According to r²SCAN ΔSCF on HSE06 geometries, a Zr atom (bonded to 6 O at 2.05 to 2.22 Å and 1 Cl at 2.40 Å; bonded to the added Cl; 1.7 Å into the orthorhombic Hf0.5Zr0.5O2 from the interface) at an O vacancy with added Cl (charge +1; 0.6 Å into the orthorhombic Hf0.5Zr0.5O2 from the interface) in a stack of (100)-oriented orthorhombic Hf$_{0.5}$Zr$_{0.5}$O$_{2}$ on amorphous SiO$_{2}$ (remark: atoms' shifts narrowly missed their lab check; one small model of the interface; the alloy is an ordered stand-in) has a zirconium 3d binding-energy shift relative to the mean line inside defect-free orthorhombic Hf$_{0.5}$Zr$_{0.5}$O$_{2}$ of 0.09 eV.